First-principles data

Calculations on a Cl-for-Se substitution in MoCu₃Se₄ in #215 (1 in 16) with LDA (remark: doubtful: it includes the strain energy of another functional's geometry) yield a substitutional energy of 0.6 eV.

Calculations on the (11-20) surface of Li2MgZnN2 in R3m (3.5 Å film) with r²SCAN yield an ionisation energy of 3.1 eV.